DFT results

[r2SCAN with semicore states] amorphous 2:1:2 indium-gallium-zinc oxide, In atom (bonded to 5 O at 2.08 to 2.17 Å), defect-free, melt-quenched sample 2 (remark: such values missed their lab check, which had only other elements; a learned potential made the glass): quadrupole coupling C_Q of ¹¹⁵In = 217 MHz
[RPBE] single Si vacancy at the Si-terminated (110) surface of C49 ZrSi2, lowest-energy displacement pattern found for the top atoms in the termination's own unit cell (remark: not checked against measurements; this form of the face wouldn't be stable in equilibrium): effective formation energy (against the bulk, stoichiometric crystal at 300 °C) = -0.18 eV
[ωB97X-D3(BJ)] gaseous Si(CH2)(CH3)2(N(CH3)2): dipole moment = 0.34 D
[r2SCAN+rVV10] freestanding (111)-oriented HfO2 thin film 8 cation layers thick, cut from the ferroelectric orthorhombic Pca2_1 phase, P ∥ c, F⁻(ads) on the P+ face and substitutional F_O on the P− face, 1 of each per 45 Å² cell (remark: not checked against measurements): change from the bulk in the spacing between cation layers 7 and 8 (counted from the polarization's positive face) = -0.4 %
[ωB97M-V//PBE0-D3(BJ)] the gas-phase reaction Bi(OMe)3 + H2O → Bi(OH)(OMe)2 + MeOH (remark: not checked against measurements): reaction enthalpy at 298 K = 2.7 kJ/mol, Gibbs energy of reaction at 298 K and 1 bar = -7 kJ/mol, Gibbs energy of reaction at 500 K and 1 bar = -13 kJ/mol, Gibbs energy of reaction at 700 K and 1 bar = -19 kJ/mol
[rev-vdW-DF2 on r2SCAN+rVV10 geometries] vitreous ZrO2, reaction Zr-O + H2O → Zr-OH + H-O of one molecule with one Zr-O bond, attack at the Zr of one ZrO7 unit, 2.02 Å bond taken as typical, leaving O shared by 3 Zr at 107° and 145° to this bond (remark: barely checked against measurements; a learned potential made the glass; other bonds change too; probably about 0.2 eV too low, to judge by coupled cluster on molecules; the search is unsure in glasses with a metal; includes the molecule's move from another atom, where it may react more easily; the attacked bond doesn't fully break): activation barrier (from the molecule's lowest state beside the bond) = 0.83 eV
[r2SCAN+rVV10] bare Cu(111) surface, reaction C2F3O2* → CF3* + CO2 at a full inhibitor layer of CF3COOH (bound by CF3COOH → C2O2F3* + ½ H2; 6.1 per nm²), 1.48 nm² surface unit cell (remark: other bonds change too): C-C distance at the transition state (a bond that the reaction breaks) = 2.15 Å, O-Cu distance at the transition state (a bond that the reaction breaks, shorter of two) = 2.78 Å, O-Cu distance at the transition state (a bond that the reaction breaks, longer of two) = 2.92 Å, lower bound on the transition state's imaginary frequency = 233 cm-1
[DFT (PBEsol)] polar orthorhombic (Pca21) ZrO2 with Ca on 3.12% of the cation sites and compensating vacancies on 1.56% of the O sites, (001) film at -1% biaxial strain, one quasi-random Zr31CaO63 cell (remark: not checked against measurements): mean static permittivity (at fixed strain) = 25.5, static permittivity normal to the film (at fixed strain) = 28.0, mean optical permittivity = 5.44, static permittivity along the long axis a (at fixed strain) = 21.8, static permittivity along b (at fixed strain) = 26.7, static permittivity along the polar axis c (at fixed strain) = 28.0
[PBEsol on HSE06 geometries] Si, carbon–platinum defect pair (C_{i}–Pt_{Si}), charge -1, spin 1/2, about Cs symmetry, nucleus: Si with 4 Si at 2.30 to 2.36 Å, 3.36 Å from the atom with the most spin, mean of 2 alike (remark: another electronic state than HSE06's; the isotropic part lacks core polarization): isotropic ²⁹Si hyperfine coupling a = -2.16 MHz, axial ²⁹Si hyperfine coupling b (A∥ = a + 2b) = -2.86 MHz
[DFT (r2SCAN)] amorphous 1:2:1 indium-gallium-zinc oxide, Ga atom (bonded to 4 O at 1.77 to 1.90 Å), defect-free, melt-quenched sample 4 (remark: such values missed their lab check; a learned potential made the glass): quadrupole coupling C_Q of ⁷¹Ga = 24.4 MHz, field-gradient asymmetry η = 0.67
[r2SCAN+rVV10] Gd-doped m-ZrO2 (P21/c), 6.25 cat% Gd, with 1.56% compensating O vacancies, coherent with the (001) plane of the polar phase at +3% biaxial strain, in its own most stable orientation, one SQS supercell (Zr30Gd2O63) (remark: not checked against measurements): mean static permittivity (at fixed strain) = 19.9, static permittivity normal to the film (at fixed strain, with its long axis in the film's plane and its twofold axis in the film's plane) = 21.6, mean optical permittivity = 4.78, lowest principal static permittivity (at fixed strain) = 17.2, middle principal static permittivity (at fixed strain) = 20.8, highest principal static permittivity (at fixed strain) = 21.7
[RPBE ΔSCF on r2SCAN+rVV10 geometries] pristine W(110), surface W atom (bonded to 10 W, and to Si and Cl of the adsorbate; 0.1 Å above the adsorbate-free surface's top heavy atom; one of 2 alike) beside reacted SiCl4 (split into ClSi (on W) and 3 × Cl (on W)), coverage 0.88 × 10¹⁴ cm⁻² (remark: its lab check passed, but had no case like this; other products may be lower): core-level W 4f7/2 binding energy (from the Fermi level, calibrated to one measured line) = 31.23 eV, core-level W 4f7/2 binding-energy shift (relative to the substrate's own line) = -0.16 eV
[HSE06 on r2SCAN geometries] amorphous 4:1:1 indium-gallium-zinc oxide, In atom (bonded to 5 O; 3.89 Å from the defect) at an O vacancy holding two H (charge +2; as one H on metal and a hydroxyl; the missing O was bonded to 3 In and 1 Ga; nearest metals In at 2.2 Å, In at 2.2 Å, In at 2.3 Å, Ga at 2.4 Å and In at 3.1 Å) (remark: such values missed their lab check, which had only other elements; a learned potential made the glass): quadrupole coupling C_Q of ¹¹⁵In = -119 MHz
[r2SCAN+rVV10 with its own Born charges and ε∞] RP-type layered perovskite Ca2ZrO4, stress-free, space group Pbca, the ideal Ruddlesden-Popper cell's axes a ≤ b, single domain at 0 K and fixed strain: static permittivity along a = 22.0, static permittivity along b = 22.0, static permittivity along c = 14.5
[DFT (r2SCAN)] B at the (10-13)[1-210] symmetric tilt grain boundary in hcp Ru, one solute atom per 0.67 nm² (remark: not checked against measurements; the host has moments that may be an artifact): free-surface segregation energy from an interstitial site in bulk Ru (negative if bound) (solute at its most stable site on either fracture surface) = -1.88 eV
[DFT (r2SCAN)] 4H-SiC [P63mc], S on Si's site, in its lowest form at each charge (remark: not checked against measurements): relaxation volume (charge 0) = 4.0 Å³, slope of the formation energy with tensile biaxial strain in the (001) plane (charge 0) = -185 meV/%, slope of the formation energy with tensile strain under uniaxial stress along [100] (charge 0, minimum over orientations) = -120 meV/%, slope of the formation energy with tensile strain under uniaxial stress along [100] (charge 0, maximum over orientations) = 18 meV/%
[PBEsol ΔSCF on r2SCAN+rVV10 geometries] pristine Co(0001), surface Co atom (bonded to H and 9 Co, and to C of the adsorbate; 0.1 Å above the adsorbate-free surface's top heavy atom) beside reacted RuCp2 (split into C10H9Ru (on Co) and H (on Co)), coverage 1.19 × 10¹⁴ cm⁻² (remark: its lab check passed, but had no case like this; its calibration, in a metal, may not carry over; other products may be lower; about the mean of a spin-split line): core-level Co 2p3/2 binding energy (from the Fermi level, calibrated to one measured line) = 778.13 eV
[BEEF-vdW on rescaled rev-vdW-DF2 geometries] stepped Rh(211) with one Rh atom at a depth of 2.2 Å replaced by Mo (remark: the same calculation in rev-vdW-DF2 missed its lab check on pure metals): substitution energy (Mo taken from solid Mo, Rh returned to solid Rh) = -1.10 eV, segregation energy (from the like site 4.5 Å deep, negative if this site is favored) = -0.30 eV
[scalar-relativistic r2SCAN] single gas-phase pair of neutral N and Mn atoms, energy: CM frame, scattering: classical, potential: repulsive part, state: lowest found (remark: not checked against measurements): momentum-transfer cross section (at 100 eV) = 1.85 Å², momentum-transfer cross section (at 300 eV) = 1.12 Å², momentum-transfer cross section (at 1000 eV) = 0.539 Å², momentum-transfer cross section (at 3000 eV) = 0.222 Å²
[PBEsol ΔSCF on r2SCAN+rVV10 geometries] O-covered Ir(111) (0.25 ML, fcc sites, 2×2), O atom (bonded to C; one of 4 alike) of intact adsorbed Mo(CO)6, coverage 0.98 × 10¹⁴ cm⁻² (remark: its lab check passed, but had no case like this; partly dissociated, with a bond stretched by over 18%; at best metastable, as a reacted form is lower; a bond of the surface opens): core-level O 1s binding energy (from the Fermi level, calibrated to one measured line) = 532.52 eV
[DFT (PBEsol)] Sc3Ni4Si4 [No. 71], r2SCAN-relaxed structure, a < b < c: product ρλ of resistivity and mean free path (constant mean free path, along a) = 15.4 ×10⁻¹⁶ Ω m², product ρλ of resistivity and mean free path (constant mean free path, along b) = 31.0 ×10⁻¹⁶ Ω m², product ρλ of resistivity and mean free path (constant mean free path, along c) = 20.3 ×10⁻¹⁶ Ω m², product ρλ of resistivity and mean free path (constant mean free path, from the conductivity's mean over directions) = 20.5 ×10⁻¹⁶ Ω m²
[HSE06 ΔSCF on r2SCAN geometries] low-density a-InGaZnO4 (ρ = 4.75 g/cm³), O atom (of a hydroxyl; neighbours Zn at 1.99 Å (which has 4 O), In at 2.12 Å (4 O), In at 2.54 Å (5 O); H at 0.968 Å; 0.97 Å from the defect) at an O vacancy holding two H (charge +2; as one H on metal and a hydroxyl; the missing O was bonded to 1 In and 3 Zn; nearest metals Zn at 1.9 Å, In at 1.9 Å, Zn at 2.0 Å, Zn at 3.1 Å and Zn at 3.2 Å) (remark: a learned potential made the glass; without the cell's charged background, about 0.2 eV higher per unit of positive charge): core-level O 1s binding-energy shift (relative to its element's mean in the defect-free film) = 2.28 eV
[scalar-relativistic CCSD(T)] single gas-phase pair of neutral Al and Hf atoms, lowest state found, head-on (180° c.m. scattering), c.m. energies (remark: not checked against measurements): distance of closest approach (at 300 eV) = 0.774 Å, distance of closest approach (at 1000 eV) = 0.546 Å, distance of closest approach (at 3000 eV) = 0.3794 Å
[rev-vdW-DF2] one Ta atom on free-standing monolayer 1H-NbS2 with two S vacancies, one in each face and as close as they can be (remark: not checked against measurements; a trap on the path costs more to leave): barrier to pass through the sheet from where it lands = 1.34 eV